Computed values

škáchaite (CaCoC₂O₆); PBEsol+DMFT; largest persistent d-electron local moment in the paramagnet: 2.871 μ_B; instantaneous d-shell moment (maximum over sites): 2.894 μ_B
Hf₃VC₂As₂ (space group P3m1), neutral missing Hf atom (Va_Hf) (site 3 of 3), 32-atom simulation cell; PBEsol+DMFT; largest persistent d-electron local moment in the paramagnet: 0.282 μ_B; instantaneous d-shell moment (maximum over sites): 1.842 μ_B
Mn (space group I4̄3m); PBEsol+DMFT; largest persistent d-electron local moment in the paramagnet: 1.989 μ_B; instantaneous d-shell moment (maximum over sites): 2.757 μ_B
Co₇Ni₂Cu (space group P3m1); PBEsol+DMFT; largest persistent d-electron local moment in the paramagnet: 0.835 μ_B; instantaneous d-shell moment (maximum over sites): 1.641 μ_B
FeMn₃Co₂Pt₄ (space group Amm2); PBEsol+DMFT (remark: not the ground state); largest persistent d-electron local moment in the paramagnet: 3.813 μ_B; instantaneous d-shell moment (maximum over sites): 3.934 μ_B
NiIn₂Te₄ (space group C2); PBEsol+DMFT; largest persistent d-electron local moment in the paramagnet: 0.410 μ_B; instantaneous d-shell moment (maximum over sites): 1.035 μ_B; m*/m_band: 1.528
MnNi₂, thin film exposing the (001) face, t_film ≈ 11 Å, surface ∥ parent {100}_cubic, outermost Mn → Fe; PBEsol+DMFT; largest persistent d-electron local moment in the paramagnet: 3.383 μ_B; instantaneous d-shell moment (maximum over sites): 3.574 μ_B
TiTaZnC (space group R3m); PBEsol+DMFT; largest persistent d-electron local moment in the paramagnet: 0.137 μ_B; instantaneous d-shell moment (maximum over sites): 1.584 μ_B; m*/m_band: 1.075
MnN (space group I4/mmm), As atom occupying a Mn lattice site (As_Mn), 1/16 substitution; PBEsol+DMFT; largest persistent d-electron local moment in the paramagnet: 3.603 μ_B; instantaneous d-shell moment (maximum over sites): 3.809 μ_B
NbCrSi (space group P-62m), (10-10) surface, 5.7 Å film; PBEsol+DMFT; largest persistent d-electron local moment in the paramagnet: 2.193 μ_B; instantaneous d-shell moment (maximum over sites): 2.887 μ_B
CrSb₃Se₈ (space group R3̄m); PBEsol+DMFT; largest persistent d-electron local moment in the paramagnet: 2.824 μ_B; instantaneous d-shell moment (maximum over sites): 3.150 μ_B
MoPd₆In (space group P4/mmm), Sn atom occupying an In lattice site (Sn_In), 1/4 substitution; PBEsol+DMFT; largest persistent d-electron local moment in the paramagnet: 0.954 μ_B; instantaneous d-shell moment (maximum over sites): 2.058 μ_B
Nb₇WCo₁₆ (space group P4̄3m); PBEsol+DMFT; largest persistent d-electron local moment in the paramagnet: 0.269 μ_B; instantaneous d-shell moment (maximum over sites): 1.754 μ_B; m*/m_band: 1.397
(101̄0)-oriented Fe₂Co₃Ge surface (space group P3̄m1), thickness t = 3.4 Å; PBEsol+DMFT; largest persistent d-electron local moment in the paramagnet: 2.739 μ_B; instantaneous d-shell moment (maximum over sites): 2.887 μ_B
L12 Ni₃Fe (space group Pm3̄m); PBEsol+DMFT; largest persistent d-electron local moment in the paramagnet: 2.525 μ_B; instantaneous d-shell moment (maximum over sites): 2.748 μ_B
SrNbB₄ (space group Cmmm); PBEsol+DMFT; largest persistent d-electron local moment in the paramagnet: 0.061 μ_B; instantaneous d-shell moment (maximum over sites): 1.670 μ_B; m*/m_band: 1.027
Cr₄CoGaS₈ (space group F4̄3m), Bi atom occupying a S lattice site (Bi_S) (next to 1 Co and 3 Cr), 1/32 substitution; PBEsol+DMFT (remark: doubtful: the cells may be in different spin or electronic states, so their differences needn't come from the stated change); largest persistent d-electron local moment in the paramagnet: 3.322 μ_B; instantaneous d-shell moment (maximum over sites): 3.525 μ_B
Pd₄Ag₃Te (space group I4/mmm); PBEsol+DMFT; largest persistent d-electron local moment in the paramagnet: 0.019 μ_B; instantaneous d-shell moment (maximum over sites): 0.616 μ_B
MnIr₃ (space group I4/mmm); PBEsol+DMFT; largest persistent d-electron local moment in the paramagnet: 2.549 μ_B; instantaneous d-shell moment (maximum over sites): 3.051 μ_B
Ta₅Co (space group P2/m); PBEsol+DMFT; largest persistent d-electron local moment in the paramagnet: 0.517 μ_B; instantaneous d-shell moment (maximum over sites): 1.552 μ_B; m*/m_band: 1.435
TiNbCo₅Al (space group P4/mmm), neutral missing Al atom (v_Al), 32-atom simulation cell; PBEsol+DMFT; largest persistent d-electron local moment in the paramagnet: 0.555 μ_B; instantaneous d-shell moment (maximum over sites): 1.738 μ_B
BaY₃Ru (space group Pmma); PBEsol+DMFT; largest persistent d-electron local moment in the paramagnet: 0.025 μ_B; instantaneous d-shell moment (maximum over sites): 1.447 μ_B; m*/m_band: 1.010
Cu3Au-type PdCu₃, Cr atom occupying a Pd lattice site (Cr_Pd), 1/8 substitution; PBEsol+DMFT; largest persistent d-electron local moment in the paramagnet: 4.190 μ_B; instantaneous d-shell moment (maximum over sites): 4.286 μ_B
(010)-oriented FeBi₂SnO₆ surface (space group P2₁/c), thickness t = 6.0 Å; PBEsol+DMFT; largest persistent d-electron local moment in the paramagnet: 3.847 μ_B; instantaneous d-shell moment (maximum over sites): 3.870 μ_B
MnAu8Cu2, (110) film, about 8 Å thick (on the ordered crystal's own axes), with Hg for the outermost Au; PBEsol+DMFT; largest persistent d-electron local moment in the paramagnet: 3.889 μ_B; instantaneous d-shell moment (maximum over sites): 3.964 μ_B
(101̄1)-oriented MgFe₆Ge₄ surface (space group R3̄m), thickness t = 8.4 Å; PBEsol+DMFT; largest persistent d-electron local moment in the paramagnet: 1.471 μ_B; instantaneous d-shell moment (maximum over sites): 2.197 μ_B; m*/m_band: 2.735
Mg₁₄YMn (space group P6̄m2); PBEsol+DMFT; largest persistent d-electron local moment in the paramagnet: 3.700 μ_B; instantaneous d-shell moment (maximum over sites): 3.768 μ_B
Cu₂ZnGeTe₄ (space group I4̄2m), Ti atom occupying a Zn lattice site (Ti_Zn), 1/4 substitution; PBEsol+DMFT; largest persistent d-electron local moment in the paramagnet: 1.364 μ_B; instantaneous d-shell moment (maximum over sites): 1.985 μ_B
V₄AuAlC₂ (space group P6̄m2); PBEsol+DMFT; largest persistent d-electron local moment in the paramagnet: 0.138 μ_B; instantaneous d-shell moment (maximum over sites): 1.804 μ_B
KLaFe₂O₆ (space group P4/mmm), neutral missing O atom (v_O) (site 2 of 3), 40-atom simulation cell; PBEsol+DMFT; largest persistent d-electron local moment in the paramagnet: 4.091 μ_B; instantaneous d-shell moment (maximum over sites): 4.205 μ_B
V3Rh5 (space group Amm2); PBEsol+DMFT; largest persistent d-electron local moment in the paramagnet: 0.549 μ_B; instantaneous d-shell moment (maximum over sites): 1.968 μ_B
(101̄0)-oriented CoNiAs surface (space group P6̄2m), thickness t = 5.2 Å; PBEsol+DMFT; largest persistent d-electron local moment in the paramagnet: 0.586 μ_B; instantaneous d-shell moment (maximum over sites): 1.494 μ_B; m*/m_band: 1.915